Calculated properties

crystal	case	theory	remark	reaction energy for separately adsorbed reactants and products [eV]
chd(ads) → cyclo[CH2CHCHCHCHCH](ads) + H(ads) on CO-precovered Rh(111) (7.9 CO per nm²)	1.01 nm² cell, chd: 1,3-cyclohexadiene	rev-vdW-DF2	not checked against measurements	-0.27
reaction cyclo[CH2CH2CH2CHCH2CH2CHCH]* → cod* + H* on Al/Cu-terminated η2-CuAl(001) (axes b < c < a)	cod: 1,5-cyclooctadiene	RPBE//rev-vdW-DF2	not checked against measurements	0.16
cyclo[CCH2CH2CCHCH2CHCH]* + * → cyclo[CCCH2CH2CCHCH2CH]* + H* over Ir(100)	-	RPBE//rev-vdW-DF2	not checked against measurements	-0.47